Formula & Space group & Functional & Result \\
\hline
Pt$_4$NbSe$_8$Te$_2$ & P3m1 & rMS-RPBEl & density of states N(E) averaged over approximately E$_F$ ± 0.4 eV 0.312 states/eV per atom \\
CrCdTlCl$_6$ & P312 & DFT-HSE06 & magnetization M 0.33 μB per atom \\